Computed values

r2SCAN meta-GGA gives LaNbGe (P4/nmm) a crystal density of 7.140 g cm⁻³, a mean nearest-neighbour (NN) spacing of 2.874 angstrom, a unit-cell edge length a of 4.090 angstrom, a unit-cell parameter c of 8.465 angstrom and a mean Nb-site bond distance (CN = 8) of 2.827 angstrom.
HSE06 hybrid DFT predicts that IrSi2 (P-62m) (on the lattice of IrGa2) has an electronic DOS in a window of about ±0.2 eV centered on the Fermi energy of 0.495 states/eV per atom.
r2SCAN meta-GGA predicts that AuCu2Sn (P3m1) has a formation energy per atom of 0.3 eV/atom.
r2SCAN meta-GGA predicts that Mg3Zn3SeTe5 (P3m1) has an atomic volume of 30 Å³/atom.
When Fe3Si (Fm-3m) is measured, the saturation moment per atom is 1.2 μB (DO3, extrapolated to 0 K). MVS gives D03 triiron silicide a magnetic moment of 1.8 Bohr magnetons per atom.
HSE06 hybrid DFT gives Mg6In2N (Fm-3m) (remark: doubtful) an electronic DOS in a window of about ±0.2 eV centered on the Fermi energy of 0.351 states/eV per atom.
r2SCAN meta-GGA gives SnPbHgO2Cl2 (Cm) an atomic volume of 22 Å³/atom.
r2SCAN meta-GGA predicts that chalcopyrite cadmium tin diarsenide (I-42d) (-0.5% isotropic strain within the (100) plane) (remark: without LO-TO splitting) has a maximum zone-center phonon frequency (no LO-TO splitting) of 228 1/cm.
r2SCAN meta-GGA predicts that Ag2S3 (Fdd2) (remark: doubtful) has a formation energy per atom of 0.2 eV/atom.
PET-OMat-S (machine-learned potential) predicts that TaNb2C3 (P4/nmm) has an atomic volume of 11 Å³/atom.
PET-OMat-S (machine-learned potential) predicts that HfNb3PdIn (P1) has a formation energy per atom of -0.2 eV/atom.
PET-MAD-S 1.6 (machine-learned potential) predicts that lanthanum lutetium oxide (Pnma) has an atomic volume of 14 Å³/atom.
MACE-MPA-0 (machine-learned potential) gives La4Cu2O (I4/mmm) a bulk modulus B0 of 55 GPa.
DFT (PBEsol) predicts that NaLuRuH6 (F-43m) (+6.75% shear strain between [110] and [001]) has a static dielectric constant of 13.
PET-OMat-S (machine-learned potential) predicts that Ga2AlP2As (I-4m2) has a bulk modulus B0 of 72 GPa.
r2SCAN meta-GGA gives Ta4WMo (P4/mmm) a unit-cell edge length a of 3.237 angstrom, a unit-cell parameter c of 9.840 angstrom, a crystal density of 16.17 g cm⁻³ and a mean nearest-neighbour (NN) spacing of 2.776 angstrom.